PdPtAgZn [P4mm], (100) surface, ending in PdPt over AgZn and, on the other side, ending in AgZn over PdPt / r2SCAN meta-GGA / mean surface excess energy per unit area: 1.65 J/m^2 / tensile surface stress averaged over both faces and all in-plane directions: 0.9 N/m
Cu3Au-type HfRh₃, (100)-oriented surface, HfRh termination above 2 Rh and, on the other side, 2 Rh termination above HfRh / r2SCAN meta-GGA / mean surface excess energy per unit area: 2.56 J/m^2 / tensile surface stress averaged over both faces and all in-plane directions: 2.4 N/m
eta-Ti₃NiAl₂O, (110)-oriented surface, Al termination above 2 Ti and, on the other side, Ti₂NiAl₂O termination above Al / r2SCAN meta-GGA / mean surface excess energy per unit area: 2.18 J/m^2 / tensile surface stress averaged over both faces and all in-plane directions: 1.9 N/m
AgZn3InS5 [P1], (021) surface, ending in AgZn3InS5 over S and, on the other side, ending in AgZn3InS4 over S / r2SCAN meta-GGA / mean surface excess energy per unit area: 0.46 J/m^2 / filled surface-state position with respect to the VB maximum: 0.25 eV / tensile surface stress averaged over both faces and all in-plane directions: 0.1 N/m
ScNi2Ga [Fm-3m], (100) surface, ending in 2 Ni over ScGa and, on the other side, ending in ScGa over 2 Ni / r2SCAN meta-GGA / mean surface excess energy per unit area: 1.96 J/m^2 / tensile surface stress averaged over both faces and all in-plane directions: 2.8 N/m
Zr2TlC [P63/mmc], (10-11) surface, ending in Zr over C and, on the other side, ending in Tl over Zr and C / r2SCAN meta-GGA / mean surface excess energy per unit area: 1.83 J/m^2 / tensile surface stress averaged over both faces and all in-plane directions: 1.9 N/m
NiPt₅ [P4/mmm, tetragonal], (100)-oriented surface, NiPt₂ termination above 3 Pt and, on the other side, 3 Pt termination above NiPt₂ / r2SCAN meta-GGA / mean surface excess energy per unit area: 2.13 J/m^2 / tensile surface stress averaged over both faces and all in-plane directions: 2.3 N/m
Ca₂Fe₂Si₂C [C2/m, monoclinic], (100)-oriented surface, Ca termination above C and, on the other side, Si termination above Fe / r2SCAN meta-GGA / mean surface excess energy per unit area: 1.56 J/m^2 / tensile surface stress averaged over both faces and all in-plane directions: 0.2 N/m
ThAu₂Ge₂ [I4/mmm, tetragonal], (101)-oriented surface, Au termination above Ge and, on the other side, Th termination above Au / r2SCAN meta-GGA / mean surface excess energy per unit area: 0.86 J/m^2 / tensile surface stress averaged over both faces and all in-plane directions: 0.8 N/m
Zn₃TeSe₂ [Cc, monoclinic], (331̄)-oriented surface, Zn termination above Zn₂TeSe₂ and, on the other side, Zn₂TeSe₂ termination above Zn / r2SCAN+rVV10 / mean surface excess energy per unit area: 0.50 J/m^2 / tensile surface stress averaged over both faces and all in-plane directions: 0.3 N/m
Ca₄YIn₅ [P4/mmm, tetragonal], (100)-oriented surface, Ca₄Y termination above 5 In and, on the other side, 5 In termination above Ca₄Y / r2SCAN meta-GGA / mean surface excess energy per unit area: 0.98 J/m^2 / tensile surface stress averaged over both faces and all in-plane directions: 0.5 N/m
UV₂Al₂₀ [Fd3̄m, cubic], (100)-oriented surface, 4 Al termination above Al and, on the other side, 2 Al termination above UAl₄ / r2SCAN meta-GGA / mean surface excess energy per unit area: 1.35 J/m^2 / tensile surface stress averaged over both faces and all in-plane directions: 2.2 N/m
La5Cu4AuAl15 [I4mm], (001) surface, ending in La over Al, 2 Al, Cu, La, Al, 2 Al, Cu, La, Al, 2 Al, Cu, La, Al, 2 Al and Cu and, on the other side, ending in Au over 2 Al / r2SCAN meta-GGA / mean surface excess energy per unit area: 1.50 J/m^2 / tensile surface stress averaged over both faces and all in-plane directions: 0.5 N/m
Y4Sb3 [I-43d], (100) surface, ending in half a plane of Y over Sb and, on the other side, ending in half a plane of Y over 2 Sb / r2SCAN+rVV10 / mean surface excess energy per unit area: 1.06 J/m^2 / tensile surface stress averaged over both faces and all in-plane directions: 0.3 N/m
Sr₂Mn₃Bi₂O₂ [I4/mmm, tetragonal], (001)-oriented surface, Bi termination above 2 Mn and, on the other side, Sr termination above MnO₂ / r2SCAN meta-GGA / mean surface excess energy per unit area: 0.95 J/m^2 / tensile surface stress averaged over both faces and all in-plane directions: 2.1 N/m
Fe₅CoAl₆ [P2/m, monoclinic], (010)-oriented surface, 3 Al termination above Fe₂Co and, on the other side, 3 Fe termination above 3 Al / r2SCAN meta-GGA / mean surface excess energy per unit area: 2.24 J/m^2 / tensile surface stress averaged over both faces and all in-plane directions: 1.3 N/m
Sr₂YbReO₆ [Fm3̄m, cubic], (111)-oriented surface, SrO₃ termination above Re and, on the other side, Yb termination above SrO₃ / r2SCAN meta-GGA / mean surface excess energy per unit area: 1.25 J/m^2 / tensile surface stress averaged over both faces and all in-plane directions: 1.9 N/m
Fe3Al2Si4 [Cmcm], (001) surface, ending in half a plane of Si over Si and, on the other side, ending in half a plane of Si over Al / r2SCAN meta-GGA / mean surface excess energy per unit area: 2.31 J/m^2 / tensile surface stress averaged over both faces and all in-plane directions: 2.8 N/m
CoNiAs₄ [P2/m, monoclinic], (001)-oriented surface, As termination above Co and, on the other side, As termination above Ni / r2SCAN meta-GGA / mean surface excess energy per unit area: 1.30 J/m^2 / tensile surface stress averaged over both faces and all in-plane directions: 0.8 N/m
Ca₉Sn₃N₂ [P3̄m1, trigonal], (101̄0)-oriented surface, 2 Ca termination above SnN and, on the other side, CaSn termination above 2 Ca / r2SCAN meta-GGA / mean surface excess energy per unit area: 0.78 J/m^2 / tensile surface stress averaged over both faces and all in-plane directions: 0.0 N/m
MnPdSb₄ [P2/m, monoclinic], (001)-oriented surface, Sb termination above Mn and, on the other side, Sb termination above Pd / r2SCAN meta-GGA / mean surface excess energy per unit area: 0.74 J/m^2 / tensile surface stress averaged over both faces and all in-plane directions: 0.6 N/m
inverse spinel Zn₂SnO₄ [Imma, orthorhombic], (001)-oriented surface, Zn termination above 2 O and, on the other side, Sn₂O₄ termination above Zn / r2SCAN meta-GGA / mean surface excess energy per unit area: 1.39 J/m^2 / filled surface-state position with respect to the VB maximum: 0.92 eV / surface LUMO depth below the bulk conduction band minimum: 0.15 eV / tensile surface stress averaged over both faces and all in-plane directions: 0.8 N/m
CdSb₂ [I4₁22, tetragonal], (100)-oriented surface, Sb termination above 2 Cd and, on the other side, 2 Sb termination above Sb / r2SCAN+rVV10 / mean surface excess energy per unit area: 0.52 J/m^2 / tensile surface stress averaged over both faces and all in-plane directions: 0.5 N/m
Zr₆NiBi₂ [P6̄2m, hexagonal], (112̄0)-oriented surface, Zr termination above 2 Zr and, on the other side, 2 Zr termination above NiBi₂ / r2SCAN meta-GGA / mean surface excess energy per unit area: 1.42 J/m^2 / tensile surface stress averaged over both faces and all in-plane directions: 0.4 N/m